Calculated properties

When the As1 Hf1 Os1 (10-10) surface (P-62m, #189) (22.5 Å film) is calculated with DFT-r2SCAN, the DOS within ~0.2 eV of EF is 0.448 states/eV per atom.
When a neutral Zn-on-Ag antisite (site 1 of 6) in BaAg10Zn2 (P-1) (26-atom cell) is calculated with DFT-HSE06, the DOS within ~0.4 eV of EF is 0.281 states/eV per atom.
We ran HSE12s on the C1 Nb1 Ta3 (110) surface (C2/m, #12) (12.5 Å film) and found that its theoretical VBM–CBM gap is 0.00 eV.
We ran DFT-PBEsol on Mn2 Te3 (P63/mcm, #193) and found that its theoretical VBM–CBM gap is 0.00 eV.
When As_P (site 1 of 2) in O8 P2 W1 (C2/m, #12) (12.5% As) is calculated with DFT-HSE06, the theoretical widest DOS gap near the Fermi level EF is 3.635 eV and the theoretical gap between the highest occupied and lowest unoccupied levels is 3.635 eV.
We ran DFT-HSE06 on Ag_Ti in B11 TiAu (1 in 16) and found that its DOS within ~0.4 eV of EF is 0.454 states/eV per atom.
We ran r2SCAN+SOC on the Cu2 Sn1 Zr1 (10-10) surface (P63/mmc, #194) (11.1 Å film) and found that its theoretical VBM–CBM gap is 0.00 eV.
When C substituting for N (6-fold site) in Mg3MnN3 (Cmcm) (1 in 12) is calculated with DFT-r2SCAN, the net spin magnetisation per cell is 1 μ_B and the maximum spin magnetic moment on a single atom is 1.715 μ_B.
We ran DFT-r2SCAN on the Al2 Ba1 Pt2 (100) surface (P4/nmm, #129) (6.6 Å film) (remark: doubtful) and found that its DOS within ~0.2 eV of EF is 0.351 states/eV per atom.
When Mn_Ru (site 2 of 2) in Mg3 O6 Ru1 (R-3, #148) (1 in 4) is calculated with DFT-r2SCAN, the substitution energy E_sub is -0.93 eV.
When the F6 Li1 Rb1 Ru1 (11-20) surface (P312, #149) (10.6 Å film) is calculated with HSEsol (remark: doubtful), the electron affinity χ is 5.70 eV.
We ran SOGGA on Ag1 Li4 Lu1 (P6/mmm, #191) and found that its volume per atom is 18.6 Å3/atom.
When Hf_V^{0} in ordered Hf0.5Ti0.5V4Si3 (C2, #5) (32-atom cell, from the pure elements) is calculated with GAM (remark: doubtful: it includes the strain energy of another functional's geometry), the formation enthalpy is 0.24 eV.
We ran DFT-PBEsol on the double perovskite La2ZnIrO6 (010) surface (11.5 Å film) (remark: doubtful: two programs disagree under PBEsol) and found that its net spin moment is 0.10 μ_B/atom.
When ordered Sr3Al0.5In0.5O (Fm-3m, #225) is calculated with DFT-PBEsol, the DOS within ~0.4 eV of EF is 0.693 states/eV per atom, the VRH shear modulus G is 21.44 GPa, the Hill-averaged Young's modulus is 55.12 GPa, the highest Γ-point phonon frequency of the simulation cell is 297.3 cm-1, the ΔH_mix relative to Sr3InO (Pm-3m) and Sr3AlO (Pm-3m) is 0.360 meV atom⁻¹ and the Poisson's ratio νH in the Hill approximation is 0.285.
When Sn_Cr (site 2 of 4) in ordered CrW0.5Mo0.5N2 (P3m1, #156) (8.33% Sn) is calculated with DFT-HSE06 (remark: doubtful), the net spin magnetisation per cell is 15.31 μ_B and the maximum spin magnetic moment on a single atom is 2.744 μ_B.
When Si_Al (10-fold site) in Al8 Sc1 V4 (I4/mmm, #139) (1 in 16) is calculated with r2SCAN+SOC, the substitution energy E_sub is -0.38 eV.
We ran DFT-r2SCAN on the Cr1 Rb1 Se2 (11-20) surface (R-3m, #166) (5.7 Å film) and found that its net spin moment is 0.75 μ_B/atom.
When ordered Cs0.5K0.5MgSb0.5As0.5 (Imm2, #44) is calculated with DFT-PBEsol, the average electron effective mass is 0.14 m_0.
When Ba2SrO3 (Immm) is calculated with DFT-r2SCAN, the theoretical VBM–CBM gap is 2.57 eV.
When P_Si^{0} in cadmium silicon phosphide (CdSiP2) (I-42d, #122) (40-atom cell) is calculated with DFT-HSE06, the theoretical widest DOS gap near the Fermi level EF is 1.646 eV, the theoretical gap between the highest occupied and lowest unoccupied levels is 0.154 eV, the net spin magnetisation per cell is 1 μ_B and the maximum spin magnetic moment on a single atom is 0.104 μ_B. In experiments on undoped CdSiP2 (chalcopyrite, I-42d), the band gap is 2.2 eV (0 K).
We ran PET-OMAD-S (machine-learned potential) on Mg3Cd3La8Ge2 (I4/mmm) and found that its formation energy from the elements is -0.43 eV atom⁻¹.
When a neutral Zn vacancy (next to 4 Ag, 3 Al and 5 Zn) in Ag2Zn3Al2 (C2/m) (28-atom cell) is calculated with DFT-PBEsol, the DOS within ~0.4 eV of EF is 0.306 states/eV per atom.
We ran DFT-r2SCAN on C15 HfCo2 (Fd-3m) and found that its unit-cell edge length a is 6.879 Å. Experimentally, it has a = 6.918 Å (C15 Cu2Mg type).